Simulation summary

- amorphous In-Ga-Zn oxide (In:Ga:Zn = 3:1:1), In atom (bonded to 5 O; 2.90 Å from the defect) at interstitial H (charge +1; as a hydroxyl; nearest metals In at 2.6 Å, In at 2.7 Å, Zn at 2.9 Å, In at 2.9 Å and In at 3.1 Å): r2SCAN (remark: not checked against measurements; a learned potential made the glass; without the cell's charged background, about 0.2 eV higher per unit of positive charge; with the core hole its sign may differ) ΔE_B(In 1s, initial state) with respect to the pristine-film In average 0.07 eV, In 1s binding energy shift in the initial-state approximation, relative to the same atom without the defect -0.03 eV
- rutile-type TiO2 with 3 Si substituted for Ti per 8 formula units, one quasi-random cell, stress-free, space group P-1, the ideal rutile cell's axes a ≤ b: PBEsol on r2SCAN+rVV10 geometries (remark: not checked against measurements; functionals give different space groups) ⟨Z*_aa⟩ of Ti 5.45 e, site-averaged b-axis Born effective charge of titanium 5.41 e, mean Born effective charge Z*_cc of Ti 6.60 e, ⟨Z*_aa⟩ of Si 4.22 e, site-averaged b-axis Born effective charge of silicon 4.17 e, mean Born effective charge Z*_cc of Si 4.98 e
- Sc-doped m-Hf0.5Zr0.5O2 (P21/c), 6.25 cat% Sc, with 1.56% compensating O vacancies, in-plane cell vectors of the polar phase's (001) plane scaled by -3% biaxial strain, own orientation of lowest energy, one special quasi-random Hf15Zr15Sc2O63 cell: r2SCAN+rVV10 effective coordination number of O 3.4, average first-shell bond length of O 2.103 Å
- gas-phase reaction Si(iPr)F3 → SiHF3 + propene: transition-state theory on CCSD(T)//PBE0-D3(BJ) (remark: not checked against measurements) log10 k∞ (s⁻¹) at 200 °C -26.7, log10 k∞ (s⁻¹) at 300 °C -19.8, log10 k∞ (s⁻¹) at 400 °C -14.9
- NH2⁺ + WF + 2e⁻ fragmentation channel of gas-phase WF(NH2) under electron impact: ωB97M-V//ωB97X-D3(BJ) (remark: not checked against measurements; a ground state's spin is unsure) E_th (thermochemical, 0 K) 15.75 eV
- bare Mo(110), S atom (bonded to 3 O and C) of intact adsorbed MeSO3H, coverage 0.89 per nm²: RPBE ΔSCF on r2SCAN+rVV10 geometries (remark: not checked against measurements; at best metastable, as a reacted form is lower) core-level S 2p3/2 binding-energy shift (relative to S bonded to 3 O and C in gaseous MeSO3H, after adding the adsorbate-free surface's work function) -0.89 eV
- W(110) (clean surface), reaction MoCp2H2 → C10H11Mo* + H* (by C-H scission; MoCp2H2 = bis(cyclopentadienyl)dihydridomolybdenum) at a full inhibitor layer of acetic acid (bound by AcOH → C2H3O2* + ½ H2; 7.4 per nm²), less one molecule per cell,, A = 1.48 nm² per cell: r2SCAN+rVV10 (remark: not checked against measurements; a product has no bond to the surface, and might desorb) energy change of reaction from isolated reactants to adsorbed products 1.21 eV
- hydroxylated α-Al2O3(0001), with 15.3 bridging OH per nm², ordered monolayer of the silanetriol C2H8O3Si (O-H* + R-Si(OH)3 → O-Si(OH)2R* + H2O, R = ethyl), 3.41 molecules per nm², 2 per cell: rev-vdW-DF2 (remark: the silanes aren't cross-linked) mean number of surface anchoring bonds 1 per molecule, average Si–O bond length (molecule–surface) 1.67 Å